DFT results

We ran WC on the (100) surface of PbSn (Pmma) (11.9 Å film) (remark: doubtful: it includes the strain energy of another functional's geometry) and found that its surface energy is 0.54 J/m².
We ran MACE-MPA-0 (machine-learned potential) on the (010) surface of NiSi (Pmmn) (11.4 Å film) (remark: doubtful) and found that its surface energy is 1.66 J/m².
We ran LDA on the (110) AlInAsSb surface (P2221) (13.1 Å film) (remark: doubtful: it includes the strain energy of another functional's geometry) and found that its surface energy is 0.60 J/m².
When the (001) rock-salt calcium selenide surface (8.8 Å film) is calculated with r2SCAN, the surface energy is 0.45 J/m².
We ran PBE on the (001) surface of rutile VO2 (P42/mnm) (5.6 Å film) (remark: doubtful: it includes the strain energy of another functional's geometry) and found that its surface energy is 0.93 J/m².
We ran MEAM (force field) on the (0001) surface of Ti (P6/mmm) (10.4 Å film) and found that its surface energy is 2.18 J/m². Experimentally, Ti (P63/mmc) has a mean surface energy of 1.7 J/m².
We ran PBEsol on the (100) V2Ti2CN surface (C2/m) (3.4 Å film) and found that its surface energy is 2.70 J/m².
When the (001) FeB-type hafnium monosilicide surface (Pnma) (7.8 Å film) is calculated with CHGNet 0.3.0 (machine-learned potential), the surface energy is 1.40 J/m².